{"compound": "copper replacing aluminum at a Σ9 (221)/[11̄0] symmetrical tilt grain boundary in NiAl with the CsCl structure", "system": "4.06 solute atoms per nm²", "method": "r²SCAN", "remark": "a lower structure may exist", "shortest Cu-Ni contact [Å]": 2.43, "shortest Cu-Al contact [Å]": 2.46, "net atomic charge of the Cu solute from Bader analysis [e]": -0.34, "change in grain boundary normal expansion with respect to the clean boundary [Å]": -0.13}